Computed values

Pnma Rh2Si(010) under a thin melt-quenched SiO2 layer, 37×10¹⁴ atoms/cm² in the layer, 2-sample average, 80 Å² lateral cell / r2SCAN (remark: a learned potential made the layer) / average Rh–O bond length between deposited atoms and the substrate: 2.44 Å / average Rh–Si bond length between deposited atoms and the substrate: 2.50 Å / average Si–O bond length between deposited atoms and the substrate: 1.71 Å
fcc Rh(111) slab with one O adsorbate atom per surface supercell, cell cross-section parallel to the surface: 100 Å² / r2SCAN / average Rh–O bond length between deposited atoms and the substrate: 1.98 Å
Rh2O3-capped fcc Rh(110) with a thin, melt-quenched cap, 45×10¹⁴ atoms/cm² in the layer, 2-sample average, 123 Å² lateral cell / r2SCAN (remark: a learned potential made the layer) / average Rh–O bond length between deposited atoms and the substrate: 2.05 Å / mean distance between added Rh atoms and their bonded Rh neighbors in the substrate: 3.00 Å
MnP-type RhSi(010) exposed to 15.6 oxygen atoms per nm², deposited randomly, post-deposition annealed, ensemble average over 2 supercells, each 142 Å² in surface area / r2SCAN / average Rh–O bond length between deposited atoms and the substrate: 2.13 Å / average Si–O bond length between deposited atoms and the substrate: 1.65 Å